Hf4CoNi3Ge4 [I-42m, no. 121] / OFR2 / N(E) within ~0.4 eV of EF 0.620 states/eV per atom
Hf5Si2N3 [R-3m] / N12 / N(E) within ~0.2 eV of EF 0.311 states/eV per atom
ordered Nb3In0.5Ga0.5 [Pm-3, no. 200], [111] axis strained uniaxially by +2.4% / PBEsol / σ_uniaxial (tensile > 0) 2.159 GPa
C8H4Cr2S8P2 [Cmce] / rVV10 / bulk modulus B0 7 GPa